Simulation summary

r2SCAN predicts that a Si(0001) slab [P63/mmc, No. 194] (hexagonal-diamond structure, 19.0 Å slab, cut between atomic planes 2.37 Å apart, reconstructed in a cell of 3.83 × 6.63 Å) (remark: may depend on the slab's thickness; on a k-mesh that may miss the band edges) has a calculated slab band gap including surface states of 0.23 eV.
r2SCAN gives the recoil ejection of F from the surface of fluorinated bixbyite In2O3(111) with 3.4 bridging F per nm² (kick along the outward normal to the F atom, which has 2 F-In bonds to the surface and is outermost, 1.78 nm² cell at 0 K) (remark: on a coarse k-mesh that may miss the band edges) a calculated slab band gap before the recoil of 1.75 eV.
r2SCAN predicts that the recoil ejection of AlF from the surface of fluorinated α-Al2O3(0001), with 15.3 bridging F per nm², then modified (O replaced by 2 F: 0.7 per nm²) (kick along the outward normal to the group AlF as a whole with ligands that it shared with its neighbours, which has 2 Al-O, 3 Al-F and 1 F-Al bonds to the surface and whose Al lies 3.50 Å below the highest atom, 1.37 nm² cell at 0 K) (remark: on a coarse k-mesh that may miss the band edges) has a calculated slab band gap before the recoil of 6.90 eV.
r2SCAN predicts that a CdSe(100) slab [F-43m, No. 216] (18.4 Å slab, with a stepped cut in a cell of 6.13 × 6.13 Å) (remark: may depend on the slab's thickness; on a k-mesh that may miss the band edges) has a calculated slab band gap including surface states of 1.56 eV.